Simulation summary

| Compound | Case | Functional | Remark | Relative electronic energy of TS4 (Si–O bond breaking, separated reactants set to zero) [kJ/mol] |
|---|---|---|---|---|
| aqueous-phase rupture of the Si–O linkage by H2O in tin silicate modeled as the cluster SiF$_3$-OSn(OH)$_3$ | pure water, 3 explicit water molecules added, via the associative pathway | ωB97M-V/SMD//B3LYP-D4 | this method missed its lab check; no saddle was found, so a constrained structure stands in for it; includes the metal's uptake of water; the metal may hold too few waters; forms with a further bridge, which can be much lower, were left out | -76.0 |